Simulation summary

gas-phase reaction GaEt3(py) → GaEt3 + pyridine, py: pyridine / PBE0-D3(BJ) / Ga-N distance to the leaving ligand in the reactant 2.154 Å / total Wiberg-Mayer bond order to the leaving ligand 0.41 / relaxed force constant of the bond that breaks 74 N/m / Bader charge on the leaving ligand in the reactant 0.09 e / electronic dissociation energy to unrelaxed fragments 106 kJ/mol
aqueous [Hg(OH)3]⁻, T-shaped, singlet / ωB97M-V/SMD//B3LYP-D4 with 12 explicit outer waters / mean total intrinsic atomic orbital charge on the outer waters -0.54 e
bare Si0.5Ge0.5(100), with buckled dimers (p(2×2)), reaction B2H6 → B2H5* + H*, 1.22 nm² cell / r²SCAN+rVV10 (remark: one random arrangement of the alloy; other bonds change too) / length of the new B-Ge bond in the product 2.06 Å / length of the new H-Si bond in the product 1.50 Å
3C-SiC (space group F-43m, No. 216), C-site Pt, neutral charge state, defect density 1×10²⁰ cm⁻³ / r²SCAN + T-matrix and Boltzmann transport (remark: this method missed its lab check) / lattice thermal conductivity at 200 K 174 W/(m K) / lattice thermal conductivity at 400 K 128 W/(m K) / lattice thermal conductivity at 600 K 99.9 W/(m K)
monoclinic HfO2 (space group P21/c, No. 14), N interstitial, M_tot = 0 μ_B at q = +3, M_tot = 1 μ_B at q = +2 / r2SCAN meta-GGA / mass-weighted displacement ΔQ between the charge states (+3/+2) 2.46 amu^½ Å / largest displacement of an atom between the charge states (+3/+2) 0.15 Å
c-In2O3, defect pair of an O vacancy defect and a H interstitial, in the q = +1 charge state / r2SCAN meta-GGA (remark: the H fills the vacancy) / Bader charge of In (one atom 2.1 Å from the defect's centre) 1.84 e / Bader charge of In (one atom 2.2 Å from the defect's centre) 1.86 e / Bader charge of In (mean over 2 atoms 2.4 Å from the defect's centre) 1.88 e / Bader charge of O (one atom 2.7 Å from the defect's centre) -1.27 e / Bader charge of O (mean over 4 atoms 2.8 Å from the defect's centre) -1.27 e / Bader charge of O (mean over 3 atoms 3.2 Å from the defect's centre) -1.28 e
alpha-Al2O3 (space group R-3c), interstitial Cu, charge +3, spin 1, about S6 symmetry, nucleus: Al with 6 O at 1.80 to 2.11 Å, 2.85 Å from the atom with the most spin, mean of 6 alike / HSE06 hybrid DFT / quadrupole coupling eQVzz/h of ²⁷Al -3.02 MHz / field-gradient asymmetry η 0.65 / net spin on the atom (in its Voronoi cell) -0.002 electrons / net p spin on the atom (in its PAW sphere) -0.001 electrons
amorphous InGaZnO4 of low density (5.53 g/cm³), O atom (neighbours Ga at 1.89 Å (which has 4 O), Ga at 1.90 Å (4 O), Ga at 1.97 Å (4 O); 3.83 Å from the defect) at an O vacancy (charge +2; the missing O was bonded to 2 In and 1 Ga; nearest metals In at 2.5 Å, Ga at 3.0 Å, In at 3.0 Å, Zn at 3.1 Å and In at 3.3 Å), 1 eV broadening, energy scale calibrated to ZnO's measured peak / r²SCAN with half a core hole (remark: not checked against measurements; a learned potential made the glass) / peak cross-section of the O K-edge absorption (1st of 2 peaks) 1.47 Mb / peak cross-section of the O K-edge absorption (2nd of 2 peaks) 0.82 Mb
AlN(10-10) slab with a single H adsorbed on every top-layer N and a single NH2 on every top-layer Al, band of the wag of NH2 bonded to Al (3 modes per cell) at the reacting site after the step N-H* + MoO2Cl2 → N-MoO2Cl* + HCl, cell area 0.9 nm² / DFT (PBEsol) (remark: not checked against measurements; the product may have lower forms; less sure, as it couples to atoms that were held) / infrared intensity (per cell, field normal to the surface) 9.7 km/mol
gaseous MgCl(SMe), name: chloro(methanethiolato)magnesium / r²SCAN-D4//ωB97X-D3(BJ) (remark: not checked against measurements) / vertical ionization energy 8.91 eV / adiabatic ionization energy 8.68 eV / vertical electron affinity 0.34 eV / adiabatic electron affinity 1.09 eV / anion vertical detachment energy 1.73 eV
amorphous indium-zinc oxide (1:2 In:Zn), O atom (neighbours Zn at 1.96 Å (which has 4 O), Zn at 2.02 Å (4 O), Zn at 2.02 Å (5 O), In at 2.16 Å (5 O); 2.48 Å from the defect) at interstitial H (charge 0; as H on metal; nearest metals Zn at 1.7 Å, In at 2.1 Å, In at 2.5 Å, Zn at 2.9 Å and Zn at 3.0 Å) / LAK on r²SCAN geometries (remark: a learned potential made the glass; the structure isn't a minimum in HSE06; this form is never the stable one in HSE06) / isotropic ¹⁷O hyperfine coupling -32.2 MHz / principal ¹⁷O hyperfine value (smallest in size) -9.1 MHz / principal ¹⁷O hyperfine value (middle in size) -9.3 MHz / principal ¹⁷O hyperfine value (largest in size) -78.1 MHz
Al segregated at the Σ3 (112)[1-10] symmetric tilt grain boundary in fcc Ir, 1 solute atom per 0.72 nm² / DFT (PBEsol) (remark: the same calculation in r2SCAN missed its lab check) / segregation energy from a substitutional site in bulk Ir (negative if bound) (most stable site) -0.10 eV
2×2 adatom structure of clean Si(111), reaction Si2H6(g) → Si2H5* + H* (dissociative adsorption; Si2H5 goes to the Si rest atom and H to the Si adatom) at an adatom and the nearest rest atom (bare Si and bare Si), 1.54 nm² surface cell / RPBE//r²SCAN+rVV10 (remark: not checked against measurements) / adsorption energy before reaction (negative if bound) 0.18 eV / reaction energy (from the separated reactants to the product) -1.30 eV
intermediate species in the vapor-phase ligand exchange of CuI with Al(CH3)3 producing Cu(CH3) and Al(CH3)2I, singlet spin state, old bonds retained alongside the new / ωB97M-V//ωB97X-D3(BJ) (remark: not checked against measurements) / enthalpy at 298 K relative to the separated reactants -129.3 kJ/mol
amorphous SiO2 surface bearing 4.1 OH groups per nm², reaction O-[C4H12NSi]* + Ru(dmpd)2 → O-Ru(dmpd)* + [C4H12NSi]dmpd (Ru(dmpd)2 = bis(2,4-dimethylpentadienyl)ruthenium) at a full inhibitor layer of bis(dimethylamino)dimethylsilane (bound by SiMe2(NMe2)2 + H* → SiC4H12N* + C2H7N; 2.1 per nm²), 1.45 nm² supercell / HSE06-D3(BJ)//r²SCAN+rVV10 (remark: not checked against measurements; one patch of a glass that a learned potential made; the slab has a lower form) / reaction energy (from the separated reactants to the adsorbed products) 2.10 eV / reaction energy (from the separated reactants to the separated products) 2.49 eV
HO2⁻-mediated Si–H bond oxidation of the SiGe model cluster Si(GeH3)(OH)2–H in aqueous solution, reactants plus 3 explicit H2O, etchant conc. 1 M, multistep oxidative route / ωB97M-V/SMD//B3LYP-D4 (remark: this method missed its lab check) / gas-phase electronic part of the Gibbs energy barrier at 25 °C 74.9 kJ/mol / continuum solvation part of the Gibbs energy barrier at 25 °C -7.2 kJ/mol / zero-point part of the Gibbs energy barrier at 25 °C -7.5 kJ/mol / thermal enthalpy part of the Gibbs energy barrier at 25 °C -0.9 kJ/mol / entropic (-TΔS) part of the Gibbs energy barrier at 25 °C 2.3 kJ/mol
elementary step *PF → *F + *P on the Si-terminated tetragonal MoSi2(112) surface / harmonic transition-state theory on RPBE//rev-vdW-DF2 (remark: the surface itself rearranges) / log10 of the backward rate constant in s⁻¹ (300 °C, per site at unit coverages) -6.5
freestanding anatase (I41/amd) TiO2 (101) slab with 6 cation layers, clean slab / r²SCAN+rVV10 (remark: not checked against measurements; the k-mesh can miss a band edge) / ionisation energy (mean of both faces) 7.70 eV / electron affinity (mean of both faces) 5.09 eV / calculated band gap (counting any surface states) 2.6 eV
an isolated pair of neutral Cu and Hf atoms, lowest electronic state found, relative to the separate atoms / scalar-relativistic ωB97M-V (remark: not checked against measurements; lacks spin-orbit coupling, which matters here) / interaction energy (1.6 Å apart) 7.846 eV / interaction energy (1.8 Å apart) 2.613 eV / interaction energy (2 Å apart) 0.176 eV / interaction energy (2.2 Å apart) -0.980 eV
hydroxylated m-ZrO2(-111), OH_br density = 4.5 nm⁻² (br = bridging), reaction OH* + MeSO3H → O3SMe* + H2O (surface group's replacement), 1.33 nm² surface cell / ωB97M-V//r²SCAN+rVV10 (remark: not checked against measurements) / adsorption energy before reaction (negative if bound) -1.24 eV
adsorbed RuO4 on the clean (001) surface of C54-TiSi2, associative (non-dissociative) adsorption at 0.64 nm⁻² / rev-vdW-DF2 (remark: partly dissociated, with a bond stretched by over 18%; the thin slab distorts; the surface is metastable, as it has a lower form; at best metastable, as a reacted form is lower in r2SCAN+rVV10; a bond of the surface opens) / shortest bond from adsorbate O to surface Ti 1.75 Å
gaseous GeFI2, name: fluorodiiodogermyl radical / ωB97M-V//ωB97X-D3(BJ) / change in the cation's energy on relaxing from the neutral's geometry -0.93 eV / change in the anion's energy on relaxing from the neutral's geometry -0.81 eV
bare Cu(111), reaction [C4H9S]* + Hf(NEtMe)4 → NEtMe* + [C4H9S]Hf(NEtMe)3* (Hf(NEtMe)4 = tetrakis(ethylmethylamido)hafnium) at a full inhibitor layer of butanethiol (bound by BuSH → C4H9S* + ½ H2; 6.1 per nm²), less one molecule per cell,, 1.48 nm² cell / rev-vdW-DF2//r²SCAN+rVV10 (remark: not checked against measurements; a product has no bond to the surface, and might desorb; a surface atom is drawn up, over an unknown barrier) / reaction energy (from the separated reactants to the adsorbed products) 1.41 eV
gas-phase reaction GaH(NMe2)2 → GaH(NMe2) + NMe2 / PBE0-D3(BJ) (remark: not checked against measurements) / bond dissociation enthalpy at 298 K 298.4 kJ/mol / reaction entropy at 298 K and 1 bar 189 J/(mol K)